DFT results

We ran r²SCAN+rVV10 on the (1 0 1) surface of B1 F7 Sn2 (No. 62) (top layer 2 F, then B, from the bulk band edges) and found that its IP is 7.3 eV.